DFT results

With PBE+D4, we obtain for ordered BaTe0.75Se0.25 [Pm-3m] a ΔE_mix vs. Fm-3m BaTe and Fm-3m BaSe of 48.70 meV atom⁻¹.